Calculated properties

Ca$_2$PH (space group P4/nmm) by PET-OMat-S (machine-learned potential) -> bulk modulus K 51 GPa
rhombohedral double perovskite Ba$_2$BiSbO$_6$ by MACE-MPA-0 (machine-learned potential) (remark: doubtful: the cell is unstable against strain in DFT) -> bulk modulus K 121 GPa
SrLiZnAs$_2$ (space group I$\bar{4}$m2) by PET-MAD-S 1.6 (machine-learned potential) -> bulk modulus K 52 GPa
In$_4$AlSb$_4$As (space group I$\bar{4}$m2) by MACE-MPA-0 (machine-learned potential) -> bulk modulus K 45 GPa
ZnHg$_4$S$_4$Se (space group P1) by Stillinger-Weber (force field) -> bulk modulus K 68 GPa
Ta$_2$HfSiC$_4$ (space group P3m1) by DFT-PBEsol -> bulk modulus K 183 GPa
ScBiTe (space group P4/nmm) by HISS -> bulk modulus K 66 GPa
V5Ir (space group Cmmm) by PET-OMAD-S (machine-learned potential) -> bulk modulus K 213 GPa
YbPd2 (space group Fd-3m) by PET-OMat-S (machine-learned potential) -> bulk modulus K 120 GPa
GdCoGa$_2$ (space group Cmmm) by MACE-MPA-0 (machine-learned potential) -> bulk modulus K 84 GPa
Ti$_4$Ta$_4$TeSe$_3$ (space group I4mm), at the lattice parameters of Hf$_4$Ta$_4$TeSe$_3$ by rVV10 (remark: doubtful) -> bulk modulus K 33 GPa
MnNi$_6$Cd (space group P$\bar{6}$m2) by PET-OMat-S (machine-learned potential) -> bulk modulus K 155 GPa
ZrRuCoGa (space group F-43m) by DFT-PBEsol -> bulk modulus K 201 GPa
Zn2ScPN4 (space group I-4) by MACE-MPA-0 (machine-learned potential) -> bulk modulus K 151 GPa
Mn$_5$SeTe$_4$ (space group I$\bar{4}$m2) by DFT-PBEsol (remark: not the ground state) -> bulk modulus K 35 GPa
HfTi$_2$S$_6$ (space group P$\bar{3}$1m) by MACE-MPA-0+D3(BJ) (machine-learned potential) -> bulk modulus K 44 GPa
Zn$_3$CdHg$_2$S$_6$ (space group P1) by DFT-PBEsol -> bulk modulus K 69 GPa
Ga$_2$TeSe (space group P6$_3$mc) by PET-OMat-S+D3(BJ) (machine-learned potential) -> bulk modulus K 28 GPa
ZrTaFe$_3$Co (space group R3m) by PET-OMat-S (machine-learned potential) -> bulk modulus K 130 GPa
K$_2$GeBr$_6$ (space group I4/m), at the lattice parameters of K$_2$GeCl$_6$ by DFT-r2SCAN -> bulk modulus K 43 GPa
9R-ZnS (space group R3m) by PET-OMat-S (machine-learned potential) -> bulk modulus K 72 GPa; vs expt.: ZnS (β, F-43m): bulk modulus = 76.6 GPa
CsCl-type CaHg (space group Pm-3m) by DFT-PBEsol -> bulk modulus K 43 GPa
Ni$_7$Cu$_2$ (space group P$\bar{3}$1m) by MEAM (force field) -> bulk modulus K 178 GPa
Ca8Ni3Pb (space group Pm) by PET-OMat-S (machine-learned potential) -> bulk modulus K 22 GPa
Hg2Zn6SeSTe6 (space group Cm) by SevenNet-l3i5 (machine-learned potential) -> bulk modulus K 45 GPa
MgAl2Se4 (space group Ama2) by MACE-MPA-0 (machine-learned potential) -> bulk modulus K 36 GPa
Ag$_2$CuAsTe$_4$ (space group I$\bar{4}$) by PET-MAD-S 1.6 (machine-learned potential) -> bulk modulus K 45 GPa
CoPd$_2$Ni$_9$ (space group P4/mmm) by MACE-MPA-0 (machine-learned potential) -> bulk modulus K 203 GPa
RaSnF6 (space group R-3) by DFT-r2SCAN -> bulk modulus K 41 GPa
TiAu$_3$ (space group Pmmn) by EAM (force field) -> bulk modulus K 145 GPa
Y$_4$SbTe$_3$ (space group Cmmm) by SevenNet-l3i5 (machine-learned potential) -> bulk modulus K 56 GPa
CsMnBiCl6 (space group P312) by PET-OMat-S (machine-learned potential) -> bulk modulus K 14 GPa